At the DFT-r2SCAN level, an O atom (bonded to 3 Ga; to 1 In and 2 Ga without the defect; 2.58 Å from the defect) at an O vacancy (charge +2; the missing O was bonded to 1 In and 2 Ga; nearest metals Ga at 2.1 Å, Ga at 2.4 Å, Ga at 2.8 Å, In at 3.2 Å and Ga at 3.4 Å) in amorphous InGaO_x (In/Ga = 1/2) (remark: not checked against measurements; a learned potential made the glass; includes a lasting rearrangement of the glass; without the cell's charged background, about 0.2 eV higher per unit of positive charge; with the core hole its sign may differ) shows an initial-state O 1s binding-energy shift (relative to its element's mean in the defect-free film) of -0.21 eV and an initial-state O 1s binding-energy shift (relative to the same atom without the defect) of 0.08 eV.
According to DFT-HSE06, a pair made of fluorine at the oxygen position and a vacant oxygen site (F_{O}–Va_{O}) in rhombohedral lanthanum aluminate in R3̄c, rhombohedral (in the lowest form on its migration path) (remark: rough, as the host's stress is far from linear; a rival form or path lies close; the pair may not be bound; not checked against measurements) has a relaxation volume (charge +1, Fermi level at the valence band top) of -0.1 Å³ and a relaxation volume (charge +1, Fermi level at the conduction band bottom) of -1.6 Å³.
According to DFT-r2SCAN, an unsupported (0001) film with a thickness of 3.01 nm, made of Ti (titanium) in P6₃/mmc, hexagonal (13 atomic layers) (remark: this method missed its lab check on elements' work functions; magnetic here, unlike the bulk, perhaps spuriously) has a work function of 4.00 eV.
According to rev-vdW-DF2, HCOO adsorbed on Ru(10-15) precovered with 2.2 tmm per nm² (1.35 nm² cell, tmm: trimethylenemethane) (remark: the layer has a lower arrangement that the search missed; the search may have missed a lower arrangement of the layer) has a shortest bond from adsorbate O to surface Ru of 2.08 Å, a O-C bond length within the adsorbate of 1.27 Å and a C-H bond length within the adsorbate of 1.11 Å.
At the TASK level, a single O vacancy near where noncrystalline Al₂O₃ meets the (112̄0) face of ZnO (4.2 Å into the amorphous Al2O3 from interface 1, at a site bonded to 3 Al) (remark: one site in one model; one charge is only metastable; a lower structure may be missing; the same calculation in HSE06 missed its lab check) shows a transition level above valence band of ZnO (+2/+1) of 4.58 eV and a transition level above valence band of ZnO (+2/0) of 3.69 eV.
According to DD-PBE0 on HSE06 geometries, Hf on Y's site next to interstitial H in cubic Y2O3 in Ia-3 (charge -1, spin 1/2, on the Y site with 6 O at a mean 2.28 Å, about C1 symmetry, nucleus: O with 4 Y at 2.22 to 2.29 Å, 4.46 Å from the atom with the most spin) has an isotropic ¹⁷O hyperfine coupling a of -14.8 MHz, an axial ¹⁷O hyperfine coupling b (A∥ = a + 2b) of -3.55 MHz, a quadrupole coupling eQVzz/h of ¹⁷O of -0.92 MHz and a net spin on the atom (in its Voronoi cell) of 0.066 electrons.
According to r²SCAN+rVV10, the reaction O-H* + Ti(C5Me5)(OMe)3 → O-Ti(C5Me5)(OMe)2* + MeOH (first ligand exchange) on hydroxylated α-phase Al₂O₃(0001) at 15.3 bridging OH per nm² (1.37 nm² cell) has a zero-point correction to the activation barrier (from the adsorbed state) of -0.08 eV, a zero-point correction to the transition-state energy (relative to the separated reactants) of -0.07 eV and a zero-point correction to the adsorption energy before reaction of 0.01 eV.
According to DFT-r2SCAN, a pair made of nitrogen at the oxygen position and silicon at the lanthanum position (N_{O}–Si_{La}) in hexagonal lanthanum oxide (charge +2, at a 4-fold site of O, C1 symmetry, local vibrational mode: the 3rd highest of 5) (remark: its lab check passed, but had no case like this) has an isotope shift of the harmonic wavenumber (³⁰Si in place of ²⁸Si at the defect's Si) of -2.5 cm-1, an isotope shift of the harmonic wavenumber (¹⁵N in place of ¹⁴N at the defect's N) of -3.6 cm-1 and an isotope shift of the harmonic wavenumber (¹⁸O in place of ¹⁶O at an O 1.68 Å from the defect's Si) of -16.0 cm-1.
According to DFT-HSE06, interstitial H near the interfaces of Hf₀.₅Zr₀.₅O₂ on an interfacial SiO₂ layer on Si(001) (3.1 Å into the amorphous Hf0.5Zr0.5O2 from interface 2, the first interface of SiO2 with Hf0.5Zr0.5O2, bonded to 1 O at charge +1, bonded to 2 Hf + 1 Zr at charge -1) (remark: one site in one model; the H stays a proton, with its electrons on the stack's own atoms; this method missed its lab check) has an effective correlation energy U (charge 0) of -0.82 eV.
At the HSE06 (relaxed in HSE06) level, interstitial O in amorphous Ga-Zn oxide (Ga:Zn = 1:5) (at a site where it rests at charge 0 as a peroxide ion, with O bonded to Zn at 2.02 Å, Zn at 2.03 Å, Zn at 2.10 Å, and O bonded to Zn at 1.96 Å, Zn at 2.16 Å) (remark: a learned potential made the glass; not checked against measurements, and a related check on crystals missed; one site in one model; a lower form exists; includes a lasting rearrangement of the glass) shows an effective correlation energy U of -0.45 eV.
According to RPBE//rev-vdW-DF2, CoCl on Si-terminated CoSi₂(111) with 9.0 Cl atoms per nm² preadsorbed (1.12 nm² cell) (remark: the same calculation in rev-vdW-DF2 missed its lab check on clean surfaces; the surface itself rearranges; the layer rearranges into a higher form than its reference, and a lower one may exist; may include a further rebuilding of the surface) has a formation energy (against Co(s), HCl(g) and H2(g)) of 1.54 eV and a change in adsorption energy from the clean surface (positive if weaker) of 2.49 eV.
At the r²SCAN molecular dynamics level, a primary F recoil in AlF₃ (aluminum fluoride) (α-AlF3 structure, bonded to 2 Al, 176-atom cell at 0 K, kicked about 3° off the line of one of its bonds, away from that neighbour, 29° from pointing at a bonded neighbour, 57° from the c axis, on a line that passes 0.8 Å from the F atom 5.0 Å ahead) (remark: not checked against measurements) shows an energy stored in the relaxed damage (after a recoil of 39.1 eV) of 5.36 eV and an energy stored in the relaxed damage (after a recoil of 42.8 eV) of 5.53 eV.